Calculated properties

* the reaction MoCl4* → MoCl3* + Cl* on Mo(110) precovered with 5.3 H per nm², 1.12 nm² cell: RPBE//rev-vdW-DF2 (remark: the barrier may be too low, as DFT didn't follow the whole path; any barrier to entering the layer is left out) energy of the transition state relative to the gas-phase reactant -3.22 eV
* (CH₃)₂NNH₂* → CH₃N(CH₂)NH₂* + H* on Ru(0001) at a precoverage of 1.3 COD per nm², 1.59 nm² cell, cod: 1,5-cyclooctadiene: rev-vdW-DF2 (remark: this method missed its lab check on clean surfaces' barriers; any barrier to entering the layer is left out) energy of the transition state relative to the gas-phase reactant -0.80 eV
* the reaction SiF3N(CH3)2* → N(CH3)2* + SiF3* on Ni/Si-terminated NiSi(010) (axes b < a < c): RPBE//rev-vdW-DF2 energy of the transition state relative to the gas-phase reactant 0.97 eV
* reaction AlI₃* → AlI₂* + I* on Al/Ni-terminated NiAl(110) precovered with 3.7 (Cp) per nm², lateral cell area: 1.64 nm²: r²SCAN+rVV10//rev-vdW-DF2 (remark: the same calculation in rev-vdW-DF2 missed its lab check on clean surfaces' barriers; the barrier may be too high, as the path starts above the reactants' lowest state; the saddle has no imaginary mode on a rigid slab; any barrier to entering the layer is left out) energy of the transition state relative to the gas-phase reactant 0.10 eV
* the reaction SiHCl3* → SiHCl2* + Cl* on Si-terminated TaSi2(10-12) precovered with 7.9 CH3 per nm², 1.53 nm² cell: r²SCAN+rVV10//rev-vdW-DF2 (remark: the same calculation in rev-vdW-DF2 missed its lab check on clean surfaces' barriers; the layer has a lower arrangement that the search missed; the barrier may be too high, as the path starts above the reactants' lowest state; the surface itself rearranges; the layer rearranges into a higher form than its reference, and a lower one may exist; the barrier may be too low, as DFT didn't follow the whole path) energy of the transition state relative to the gas-phase reactant 1.69 eV
* reaction Ir(EtCp)(cod)* → Ir(cod)* + (EtCp)* on Ir(211) precovered with 7.7 CO per nm², 1.82 nm² cell, cod: 1,5-cyclooctadiene: rev-vdW-DF2 (remark: this method missed its lab check on clean surfaces' barriers; any barrier to entering the layer is left out; DFT didn't follow the whole path) energy of the transition state relative to the gas-phase reactant -0.86 eV
* the reaction Al(CH3)2Cl* → Al(CH3)Cl* + CH3* on Al-terminated RuAl(100) precovered with 6.5 CH3 per nm², 1.07 nm² cell: r²SCAN+rVV10//rev-vdW-DF2 (remark: the same calculation in rev-vdW-DF2 missed its lab check on clean surfaces' barriers; the saddle has no imaginary mode on a rigid slab; the layer rearranges into a higher form than its reference, and a lower one may exist) energy of the transition state relative to the gas-phase reactant 0.66 eV
* the reaction Co(CH2CHCH2)(CO)3* → Co(CH2CHCH)(CO)3* + H* on Si-terminated CoSi2(111) precovered with 6.1 Co per nm², 1.49 nm² cell: optB88-vdW//rev-vdW-DF2 (remark: the same calculation in rev-vdW-DF2 missed its lab check on clean surfaces' barriers; further bonds break past the saddle) energy of the transition state relative to the gas-phase reactant -1.43 eV
* decomposition of surface-bound CH₃CH₂OH to surface-bound CH₃CHOH and H on Rh(111) with 3.0 coadsorbed CH₂CHCH₂ per nm², lateral cell area: 1.01 nm²: r²SCAN+rVV10//rev-vdW-DF2 (remark: the same calculation in rev-vdW-DF2 missed its lab check on clean surfaces' barriers; any barrier to entering the layer is left out; the slab's lower magnetic state isn't used) energy of the transition state relative to the gas-phase reactant -0.06 eV
* the reaction Al(CH3)2Cl* → Al(CH3)2* + Cl* on Al-terminated Al3Ta(110) precovered with 8.6 C per nm², 1.4 nm² cell: rev-vdW-DF2 (remark: this method missed its lab check on clean surfaces' barriers; the layer has a lower arrangement that the search missed; the surface itself rearranges; may include a further rebuilding of the surface; further bonds break past the saddle) energy of the transition state relative to the gas-phase reactant -2.48 eV
* reaction Cu(hfac)2* → Cu(hfac)* + hfac* on Al-terminated θ-CuAl2(001) precovered with 10.9 H per nm², 1.83 nm² cell, hfac: hexafluoroacetylacetonate: optB88-vdW//rev-vdW-DF2 (remark: the same calculation in rev-vdW-DF2 missed its lab check on clean surfaces' barriers; the saddle has no imaginary mode on a rigid slab; the surface itself rearranges; the layer rearranges into a higher form than its reference, and a lower one may exist) energy of the transition state relative to the gas-phase reactant -5.29 eV, energy of the transition state less that on the clean surface, both relative to the gas 1.02 eV
* surface reaction NbCl₅(a) → NbCl₄(a) + Cl(a) on the Si termination of NbSi₂(101̄2) in the presence of 13.7 preadsorbed Si atoms per nm², lateral cell area: 1.53 nm²: optB88-vdW//rev-vdW-DF2 (remark: the same calculation in rev-vdW-DF2 missed its lab check on clean surfaces' barriers; the layer has a lower arrangement that the search missed; the surface itself rearranges) energy of the transition state relative to the gas-phase reactant -1.61 eV, energy of the transition state less that on the clean surface, both relative to the gas 0.58 eV
* elementary step CoH(PF₃)₄* → Co(PF₃)₄* + H* over Co/Si-terminated CoSi(100) with 20.5 Co adatoms per nm², lateral cell area: 1.56 nm²: r²SCAN+rVV10//rev-vdW-DF2 (remark: the same calculation in rev-vdW-DF2 missed its lab check on clean surfaces' barriers; the energy of spin polarization is rev-vdW-DF2's; the slab's lower magnetic state isn't used) energy of the transition state relative to the gas-phase reactant -1.04 eV
* reaction Al(CH₃CH(CH₂)CH₃)2(EtCp)* → Al(CH₃CH(CH₂)CH₃)2* + (EtCp)* on Al-terminated Ni₂Al₃(101̄1): rev-vdW-DF2 (remark: this method missed its lab check) energy of the transition state relative to the gas-phase reactant -2.01 eV
* HCl* decomposition into Cl* and H* on the Si-terminated (110) surface of Mo₃Si precovered with 11.8 O atoms per nm², lateral cell area: 1.35 nm²: r²SCAN+rVV10//rev-vdW-DF2 (remark: the same calculation in rev-vdW-DF2 missed its lab check on clean surfaces' barriers; the layer has a lower arrangement that the search missed; the surface itself rearranges) energy of the transition state relative to the gas-phase reactant 0.21 eV
* elementary step WOF₄* → WOF₃* + F* on the Si termination of tetragonal WSi₂(112) at 7.2 nm⁻² H precoverage, lateral cell area: 1.24 nm²: rev-vdW-DF2 (remark: this method missed its lab check on clean surfaces' barriers; the barrier may be too high, as the path starts above the reactants' lowest state; the layer rearranges into a higher form than its reference, and a lower one may exist; any barrier to entering the layer is left out) energy of the transition state relative to the gas-phase reactant 0.17 eV
* SiF₄* → SiF₃* + F* on Ru/Si-terminated RuSi(110) (CsCl-type) with 12.3 F per nm² already adsorbed, lateral cell area: 0.97 nm²: rev-vdW-DF2 (remark: this method missed its lab check on clean surfaces' barriers; the layer has a lower arrangement that the search missed; the surface itself rearranges; counts from the reactant's rearranged layer; may include a further rebuilding of the surface) energy of the transition state relative to the gas-phase reactant 1.74 eV
* reaction SiH3N(CH3)2* → SiH2N(CH3)2* + H* on Si-terminated C54-TiSi2(111) precovered with 3.9 (Cp) per nm², lateral cell area: 1.82 nm²: rev-vdW-DF2 (remark: this method missed its lab check on clean surfaces' barriers; the layer has a lower arrangement that the search missed; getting through the layer probably has a higher barrier) energy of the transition state relative to the gas-phase reactant 0.19 eV